## Sr2MgIn3Al4 (space group P-4m2, No. 115), Cd on the Al site (CdAl) (site 1 of 3), 1/16 substitution
r2SCAN+rVV10 results
density of states within about 0.4 eV of the Fermi level: 0.246 states/eV per atom

## Ca6CuPd2Au3 (space group Cmmm)
DFT-HSE06 results
density of states within about 0.4 eV of the Fermi level: 0.429 states/eV per atom
shear modulus (Hill average): 22.49 GPa
Young's modulus (Hill average): 58.34 GPa
highest zone-centre vibration of the computed cell: 210.4 cm⁻¹
energy of mixing from Ca2PdAu and Ca2CuAu in the P4/mmm structure: -6.017 meV/atom
Poisson's ratio (Hill average): 0.297

## Mg2TiSn (space group P4/mmm, No. 123), neutral Ti antisite on the Mg site (TiMg), simulation box of 32 atoms
r2SCAN+SOC results
density of states within about 0.4 eV of the Fermi level: 0.638 states/eV per atom

## Zr6CoSi2 (space group P31m, No. 157)
vdW-DF-cx results
density of states within about 0.4 eV of the Fermi level: 1.035 states/eV per atom

## HfTaCr (space group Imma, No. 74)
DFT-HSE06 results
density of states within about 0.4 eV of the Fermi level: 0.598 states/eV per atom

## ScBiRu2O6 (space group R3, No. 146), Al on the Sc site (AlSc), 1/4 substitution
DFT-PBEsol results
remark: doubtful: the average over energy may be far from the value at the Fermi level itself, and can even change the other way
density of states within about 0.4 eV of the Fermi level: 0.609 states/eV per atom

## rhombohedral trinickel carbide
DFT-r2SCAN results
density of states within about 0.4 eV of the Fermi level: 0.586 states/eV per atom

## Ta2W3Mo2 (space group C2/m, No. 12)
r2SCAN+SOC results
density of states within about 0.4 eV of the Fermi level: 0.514 states/eV per atom